Calculations on CaCo2PAs [I4mm, tetragonal] with LDA (remark: doubtful: it includes the strain energy of another functional's geometry) yield an E_f of -0.84 eV/atom.
Calculations on ordered PtIrSi0.5Ge1.5 [Pm, monoclinic] with PBEsol yield an E_f of -0.54 eV/atom.
Calculations on CdBeSSe [P3m1, trigonal] with PBE yield an E_f of -0.58 eV/atom.
With PBE, we obtain for RuPt2NiSi4 [Pm, monoclinic] (remark: doubtful: it includes the strain energy of another functional's geometry) an E_f of -0.59 eV/atom.